First-principles data

* Ni2GeSi (P21/m), (010) surface plane, 5.1 Å film: GGA-PBE electron work function 4.6 eV